Substitutional Ni on the Au site in auricupride (AuCu3) (sublattice concentration 1/8) was studied in r²SCAN, where its density of electronic states g(E) within roughly 0.4 eV on either side of the Fermi level equals 0.285 states/eV per atom.
Within PBEsol, tetragonal spinel NiRh2O4 is found to have a density of electronic states g(E) within roughly 0.4 eV on either side of the Fermi level of 0.605 states/eV per atom, a DOS spin polarization near E_F of -65.15 % and a largest local spin magnetic moment μ_spin of 1.267 μ_B.
Substitutional Bi on the Si site (next to 1 Co, 7 Sc and 1 Si) in monoclinic Sc2CoSi2 (space group C2/m) (8.33% Bi-doped) was studied in HSEsol, where its density of electronic states g(E) within roughly 0.4 eV on either side of the Fermi level equals 0.434 states/eV per atom.
A neutral vacancy on the Ca sublattice in tetragonal CaNiSb2 (space group P4/nmm) (32-atom supercell) was studied in LDA, where its density of electronic states g(E) within roughly 0.4 eV on either side of the Fermi level equals 0.589 states/eV per atom.
A neutral Y vacancy in Y3RuGa3Ge2 (space group P31m) (27-atom cell) was studied in optB88-vdW, where its density of electronic states g(E) within roughly 0.4 eV on either side of the Fermi level equals 0.435 states/eV per atom.
Within r²SCAN, ScMn4Al8 (space group I4/mmm) is found to have a density of electronic states g(E) within roughly 0.4 eV on either side of the Fermi level of 0.567 states/eV per atom.
Substitutional Zn on the Mg site in trigonal Mg3Y3PtPd2 (space group P31m) (sublattice concentration 1/9) was studied in HISS, where its density of electronic states g(E) within roughly 0.4 eV on either side of the Fermi level equals 0.564 states/eV per atom.
Substitutional Sb on the P site (site 2 of 2) in hexagonal ordered TaAs0.4P0.6 (space group P-6m2) (sublattice concentration 1/9) was studied in r²SCAN, where its density of electronic states g(E) within roughly 0.4 eV on either side of the Fermi level equals 0.164 states/eV per atom.
Within PBEsol, a neutral vacancy on the N sublattice (site 2 of 5) in monoclinic Ta3W5C3N5 (space group Pm) (32-atom supercell) is found to have a density of electronic states g(E) within roughly 0.4 eV on either side of the Fermi level of 0.422 states/eV per atom.
Substitutional Pt on the Ti site (12-fold site) in tetragonal Ti5Se4 (space group I4/m) (sublattice concentration 1/15) was studied in r²SCAN, where its density of electronic states g(E) within roughly 0.4 eV on either side of the Fermi level equals 0.734 states/eV per atom.
S substituting for O in anti-CdI2-type Ti2O (space group P-3m1) (1 in 9) was studied in HSE06, where its density of electronic states g(E) within roughly 0.4 eV on either side of the Fermi level equals 0.266 states/eV per atom.
Neutral H at an interstitial site in hexagonal Hf6PtAl2 (space group P-62m) (27-atom supercell) was studied in r²SCAN+SOC, where its density of electronic states g(E) within roughly 0.4 eV on either side of the Fermi level equals 0.690 states/eV per atom.
Substitutional Si on the C site (next to 3 Ti and 3 Zr) in rhombohedral Zr2Ti2VC5 (space group R-3m) (sublattice concentration 1/20) was studied in PBEsol, where its density of electronic states g(E) within roughly 0.4 eV on either side of the Fermi level equals 0.287 states/eV per atom.
Substitutional Zn on the Ge site (site 1 of 2) in trigonal Ti2Ge (space group P31m) (sublattice concentration 1/9) was studied in mBEEF, where its density of electronic states g(E) within roughly 0.4 eV on either side of the Fermi level equals 0.770 states/eV per atom.
Within HSE12s, a neutral Zn vacancy in Pd6CuZn2 (space group Fmmm) (27-atom cell) is found to have a density of electronic states g(E) within roughly 0.4 eV on either side of the Fermi level of 0.377 states/eV per atom.
Within r²SCAN+SOC, a neutral vacancy on the Cu sublattice (next to 4 Al, 4 Cu and 4 Nb) in tetragonal TaNbCu3Al3 (space group P4mm) (32-atom supercell) is found to have a density of electronic states g(E) within roughly 0.4 eV on either side of the Fermi level of 0.508 states/eV per atom.
Neutral B at an interstitial site in monoclinic Hf2Ta3VC6 (space group C2/m) (36-atom supercell) was studied in r²SCAN+rVV10+SOC, where its density of electronic states g(E) within roughly 0.4 eV on either side of the Fermi level equals 0.277 states/eV per atom.
Within r²SCAN, a neutral vacancy on the Ge sublattice (next to 3 Co and 6 Mn) in trigonal MnCoGe (space group P31m) (27-atom supercell) (remark: doubtful: it relaxed to a cell whose proportions differ from the given one's by over 8%) is found to have a density of electronic states g(E) within roughly 0.4 eV on either side of the Fermi level of 0.254 states/eV per atom, a DOS spin polarization near E_F of -1.82 %, a total magnetization of the cell of 42.12 μ_B and a largest local spin magnetic moment μ_spin of 3.758 μ_B.
Within r²SCAN+SOC, Mo substituting for Nb in Nb2Pd (space group Fmmm) (1 in 18) is found to have a density of electronic states g(E) within roughly 0.4 eV on either side of the Fermi level of 0.683 states/eV per atom.
Cu2BiO4 (space group C2/c) was studied in PBEsol (remark: doubtful: it relaxed to a cell whose proportions differ from the given one's by over 8%), where its density of electronic states g(E) within roughly 0.4 eV on either side of the Fermi level equals 0.459 states/eV per atom, its DOS spin polarization near E_F equals 7.40 % and its largest local spin magnetic moment μ_spin equals 0.089 μ_B.
Ru substituting for Fe (site 2 of 4) in MnFe4Pt4Ni (space group P4mm) (25% Ru) was studied in WC (remark: not the ground state), where its density of electronic states g(E) within roughly 0.4 eV on either side of the Fermi level equals 0.967 states/eV per atom, its DOS spin polarization near E_F equals -31.90 %, its total magnetization of the cell equals 13.79 μ_B and its largest local spin magnetic moment μ_spin equals 3.498 μ_B.
monoclinic La5YBi2Te4 (space group C2) was studied in PBEsol, where its density of electronic states g(E) within roughly 0.4 eV on either side of the Fermi level equals 0.585 states/eV per atom, its Hill shear modulus equals 27.99 GPa, its Young's modulus E in the Hill approximation equals 72.58 GPa, its highest zone-center phonon frequency of the computed cell equals 152.0 cm-1, its energy relative to the composition-weighted average of Y3BiTe2 and La3BiTe2 in their Immm forms equals 4.452 meV atom⁻¹ and its isotropic Poisson ratio (VRH) equals 0.297.
Within r²SCAN, monoclinic Mg5Ag5Zn2 (space group C2/m) is found to have a density of electronic states g(E) within roughly 0.4 eV on either side of the Fermi level of 0.292 states/eV per atom.
Ag substituting for Au in LaAuAs (space group P63/mmc) (1 in 8) was studied in r²SCAN, where its density of electronic states g(E) within roughly 0.4 eV on either side of the Fermi level equals 0.626 states/eV per atom.
Within PBEsol, substitutional Nb on the Mo site in hexagonal VMo2CrN4 (space group P-6m2) (sublattice concentration 1/8) is found to have a density of electronic states g(E) within roughly 0.4 eV on either side of the Fermi level of 0.459 states/eV per atom.
Within LDA, orthorhombic Mg4Zr4ZnCd (space group Cmmm) is found to have a density of electronic states g(E) within roughly 0.4 eV on either side of the Fermi level of 0.838 states/eV per atom.
Within PBEsol, Hf substituting for Nb (site 1 of 2) in TiNb3Mo4 (space group Pmmm) (8.33% Hf) is found to have a density of electronic states g(E) within roughly 0.4 eV on either side of the Fermi level of 0.976 states/eV per atom.
A neutral vacancy on the Ti sublattice in hexagonal TiFeSi (space group P-62m) (27-atom supercell) was studied in PBEsol, where its density of electronic states g(E) within roughly 0.4 eV on either side of the Fermi level equals 0.659 states/eV per atom, its DOS spin polarization near E_F equals 9.56 %, its total magnetization of the cell equals 3.408 μ_B and its largest local spin magnetic moment μ_spin equals 0.627 μ_B.
Within PBEsol, tetragonal Hf2Ir2CoNiAl2 (space group P-4m2) is found to have a density of electronic states g(E) within roughly 0.4 eV on either side of the Fermi level of 0.526 states/eV per atom, a DOS spin polarization near E_F of 9.88 % and a largest local spin magnetic moment μ_spin of 1.028 μ_B.
Within MN15-L, neutral interstitial B in tetragonal V5B2C (space group I4/mcm) (32-atom supercell) is found to have a density of electronic states g(E) within roughly 0.4 eV on either side of the Fermi level of 0.339 states/eV per atom.
orthorhombic ZrCo2P2 (space group Fmmm) was studied in optPBE-vdW, where its density of electronic states g(E) within roughly 0.4 eV on either side of the Fermi level equals 0.557 states/eV per atom, its DOS spin polarization near E_F equals -8.66 % and its largest local spin magnetic moment μ_spin equals 0.510 μ_B.
monoclinic TiSi2 (space group C2/c) was studied in HSE03, where its density of electronic states g(E) within roughly 0.4 eV on either side of the Fermi level equals 0.232 states/eV per atom.